Calculated properties

Compound & Symmetry & Method & Remark & E_mix (ref. SrAgZn and SrCuZn, both P-62m) [meV atom⁻¹] \\
\hline
Sr6Cu5AgZn6 & P-6 & WC & doubtful: it includes the strain energy of another functional's geometry & 1.502 \\